orthorhombic CsNa2BO3 in Pmmn, (100) facet, 5.9 Å thin film by SevenNet-l3i5+D3(BJ) (machine-learned potential) → surface energy 0.58 J/m2
hexagonal ZrSiC2 in P6_3mc, (10-10) facet, 5.7 Å thin film by PBE (remark: doubtful: it includes the strain energy of another functional's geometry) → surface energy 1.28 J/m2
tetragonal RuNiAl2 in P4/mmm, (110) facet, 10.5 Å thin film by PBE (remark: doubtful: it includes the strain energy of another functional's geometry) → surface energy 1.92 J/m2
NiAl3 in C2/m, (010) surface, 5.6 Å film by PBEsol → surface energy 1.40 J/m2
trigonal PdNi in P-3m1, (10-10) facet, 6.9 Å thin film by MEAM (force field) → surface energy 1.28 J/m2
SrNi2As2 in I4/mmm, (101) surface, 11.4 Å film by PBEsol → surface energy 0.90 J/m2
orthorhombic Cr3B4 in Immm, (100) facet, 7.3 Å thin film by LDA (remark: doubtful: it includes the strain energy of another functional's geometry) → surface energy 4.30 J/m2
BaAg2SnS4 in I222, (010) surface, 10.7 Å film by r²SCAN → surface energy 0.29 J/m2
w-BN in P6_3mc, (10-10) facet, 8.8 Å thin film by PBE (remark: doubtful: it includes the strain energy of another functional's geometry) → surface energy 2.02 J/m2
rhombohedral TaNb2N3 in R32, (10-10) facet, 4.4 Å thin film by rev-vdW-DF2 (remark: doubtful: it includes the strain energy of another functional's geometry) → surface energy 3.39 J/m2
trigonal Ga2PAs in P3m1, (11-20) facet, 9.8 Å thin film by PET-OMAD-S (machine-learned potential) → surface energy 0.67 J/m2
Pt2CuAl6 in I4/mmm, (100) surface, 8.3 Å film by r²SCAN → surface energy 1.49 J/m2
monoclinic ScCu3In2O6 in C2/m, (010) facet, 4.9 Å thin film by r²SCAN+D3(BJ)-ATM → surface energy 1.25 J/m2
rhombohedral CoAl in R-3m, (10-10) facet, 6.2 Å thin film by PET-OMat-S (machine-learned potential) → surface energy 1.52 J/m2
α-quartz SiO2 in P3221, (0001) surface, 9.1 Å film by rigid-ion Morse (force field) → surface energy 2.58 J/m2; vs observed: SiO2 (quartz, P3121): mean surface energy 0.78 J/m² (powder)
tetragonal KAlF4 in I-4m2, (100) facet, 11.0 Å thin film by PBE → surface energy 0.17 J/m2
cubic AlFe in Pm-3m, (110) facet, 10.1 Å thin film by PBEsol → surface energy 2.21 J/m2
monoclinic TlBS3 in P2_1/c, (010) facet, 5.9 Å thin film by LDA (remark: doubtful: it includes the strain energy of another functional's geometry) → surface energy 0.14 J/m2
trigonal CdZnS2 in P3m1, (11-20) facet, 3.9 Å thin film by r²SCAN → surface energy 0.35 J/m2
Cs2NaFeF6 in Fm-3m, (110) surface, 12.3 Å film by PBEsol → surface energy 0.37 J/m2
monoclinic CoPdSi2 in P2_1, (001) facet, 4.6 Å thin film by r²SCAN (remark: doubtful: it includes the strain energy of another functional's geometry) → surface energy 1.00 J/m2
monoclinic RuCo5 in C2/m, (100) facet, 18.3 Å thin film by PBEsol → surface energy 2.60 J/m2
orthorhombic TiMo in Cmmm, (010) facet, 21.0 Å thin film by r²SCAN → surface energy 2.34 J/m2
orthorhombic TiSiO4 in Cmmm, (010) facet, 12.7 Å thin film by LDA (remark: doubtful: it includes the strain energy of another functional's geometry) → surface energy 1.37 J/m2
monoclinic In2Ga2AlP5 in Cm, (010) facet, 5.9 Å thin film by PET-OMAD-S (machine-learned potential) → surface energy 0.84 J/m2
zinc-blende CdTe, (110) facet, 4.7 Å thin film by PET-MAD-S 1.6 (machine-learned potential) → surface energy 0.24 J/m2
hexagonal Li3N in P6/mmm, (10-10) facet, 18.8 Å thin film by PET-OMat-S (machine-learned potential) → surface energy 0.51 J/m2
orthorhombic Pb2SnSe3 in Immm, (100) facet, 4.3 Å thin film by PET-MAD-S 1.6 (machine-learned potential) → surface energy 0.20 J/m2
Ni3Ga2Sb2 in C2/m, (110) surface, 7.3 Å film by LDA (remark: doubtful: it includes the strain energy of another functional's geometry) → surface energy 1.28 J/m2
trigonal Sc2InN3 in P-3m1, (10-10) facet, 11.3 Å thin film by PET-OMat-S (machine-learned potential) → surface energy 2.57 J/m2
orthorhombic TaNbAsP in Imm2, (010) facet, 6.8 Å thin film by PBEsol → surface energy 2.70 J/m2
rock-salt KCl in Fm-3m, (001) facet, 12.5 Å thin film by PET-OMAD-S (machine-learned potential) → surface energy 0.13 J/m2; vs observed: surface energy 0.11 J/m² (single crystal, (001) face, 298 K, in air, cleavage)